DFT results

crystal & space group & system & method & theoretical band gap [eV] \\
\hline
Hg2Zn3S2Te3 & Imm2 & (010) surface, 4.2 Å film & AM05 & 1.3 \\